- trisilylamine adsorbed on GaN(0001), with NH2 on three in four of the top Ga atoms and NH3 on the rest, molecular adsorption, coverage 0.95 nm⁻²: r²SCAN+rVV10 (remark: the slab has an unscreened polarization field) deformation energy of the substrate 0.00 eV, adsorbate distortion energy 0.03 eV, adsorbate-slab interaction energy, excluding deformation energies -0.54 eV, ΔE_c,nl on adsorption (nonlocal dispersion term) -0.35 eV